a-SiOCN containing 11 at.% H (Si$_{40}$O$_{40}$N$_{18}$C$_{10}$H$_{14}$ cell), one triplet O2 molecule, at one cell's bottleneck, in a ring of 12 Si, 5 C, 4 N and 3 O atoms, centred 1.34 Å from the nearest atom of the undisturbed glass, closest contact O to H 2.14 Å, at the transition state
functional: r2SCAN+rVV10
remark: the glass is a bond-switching model; the search can miss sites where the gas takes an electron or reacts; the barrier is only a lower bound for its path
highest harmonic eigenfrequency of the guest with the glass immobilised: 1610 1/cm
ω$_{harm}$ of the guest (2nd highest mode, fixed host): 230 1/cm
rigid-host harmonic frequency ω of guest mode 3 (in descending order of frequency): 190 1/cm
4th highest harmonic frequency of the guest (host atoms fixed): 150 1/cm
5th highest harmonic frequency of the guest (host atoms fixed): 140 1/cm

glassy Na$_{2}$Si$_{2}$O$_{5}$, one N2 molecule, lowest-energy interstitial site of one cell, centre 1.07 Å from the nearest pristine host atom, shortest contact with the host N···Na 2.51 Å, static configuration
functional: r2SCAN+rVV10
remark: a learned potential made the glass; bonds of the glass change
highest harmonic eigenfrequency of the guest with the glass immobilised: 2470 1/cm
ω$_{harm}$ of the guest (2nd highest mode, fixed host): 240 1/cm
rigid-host harmonic frequency ω of guest mode 3 (in descending order of frequency): 190 1/cm
4th highest harmonic frequency of the guest (host atoms fixed): 170 1/cm
5th highest harmonic frequency of the guest (host atoms fixed): 140 1/cm
6th highest harmonic frequency of the guest (host atoms fixed): 110 1/cm

glassy MgSiO$_{3}$, one Ne atom, at one cell's bottleneck, in a ring of 3 Mg, 3 Si and 6 O atoms, centred 1.63 Å from the nearest atom of the undisturbed glass, closest contact Ne to O 2.33 Å, at the transition state
functional: r2SCAN+rVV10
remark: a learned potential made the glass; bonds of the glass change
highest harmonic eigenfrequency of the guest with the glass immobilised: 320 1/cm
ω$_{harm}$ of the guest (2nd highest mode, fixed host): 140 1/cm

amorphous SiOₓ with x = 1.5 (modelled as Si44O66), one HF molecule, at one cell's bottleneck, in a ring of 8 Si and 7 O atoms, centred 1.81 Å from the nearest atom of the undisturbed glass, closest contact H to O 1.68 Å, at the transition state
functional: r2SCAN+rVV10
remark: the glass is a bond-switching model
highest harmonic eigenfrequency of the guest with the glass immobilised: 3480 1/cm
ω$_{harm}$ of the guest (2nd highest mode, fixed host): 890 1/cm
rigid-host harmonic frequency ω of guest mode 3 (in descending order of frequency): 530 1/cm
4th highest harmonic frequency of the guest (host atoms fixed): 300 1/cm
5th highest harmonic frequency of the guest (host atoms fixed): 180 1/cm

glassy GeSe$_{2}$, one CH4 molecule, at one cell's bottleneck, in a ring of 10 Ge and 10 Se atoms, centred 2.56 Å from the nearest atom of the undisturbed glass, closest contact H to Se 2.61 Å, at the transition state
functional: r2SCAN+rVV10
remark: a learned potential made the glass
13th highest harmonic frequency of the guest (host atoms fixed): 210 1/cm
14th highest harmonic frequency of the guest (host atoms fixed): 170 1/cm

amorphous GeSe, one H2O molecule, at one cell's lowest site, centred 2.83 Å from the nearest atom of the undisturbed glass, closest contact H to Se 2.36 Å, at rest
functional: r2SCAN+rVV10
remark: a learned potential made the glass
7th highest harmonic frequency of the guest (host atoms fixed): 180 1/cm
8th highest harmonic frequency of the guest (host atoms fixed): 140 1/cm
9th highest harmonic frequency of the guest (host atoms fixed): 90 1/cm

Si$_{52}$N$_{56}$H$_{16}$ model of Si-rich a-SiN:H with 13% hydrogen content, one NH3 molecule, single-cell bottleneck, center-to-nearest-atom distance 1.72 Å in the pristine glass, closest approach 1.77 Å between N and Si, evaluated at the transition state
functional: r2SCAN+rVV10
remark: the glass is a bond-switching model; bonds of the glass change; for the intact gas, which may also react with the glass; the gas reacts beyond the saddle; a lower path may be missing
7th highest harmonic frequency of the guest (host atoms fixed): 950 1/cm
8th highest harmonic frequency of the guest (host atoms fixed): 820 1/cm
9th highest harmonic frequency of the guest (host atoms fixed): 730 1/cm
10th highest harmonic frequency of the guest (host atoms fixed): 550 1/cm
11th highest harmonic frequency of the guest (host atoms fixed): 380 1/cm

amorphous As2Se3, one NH3 molecule, at one cell's bottleneck, centred 2.03 Å from the nearest atom of the undisturbed glass, closest contact H to Se 2.57 Å, at the transition state
functional: r2SCAN+rVV10
remark: a learned potential made the glass; a lower path may be missing
7th highest harmonic frequency of the guest (host atoms fixed): 360 1/cm
8th highest harmonic frequency of the guest (host atoms fixed): 280 1/cm
9th highest harmonic frequency of the guest (host atoms fixed): 230 1/cm
10th highest harmonic frequency of the guest (host atoms fixed): 200 1/cm
11th highest harmonic frequency of the guest (host atoms fixed): 120 1/cm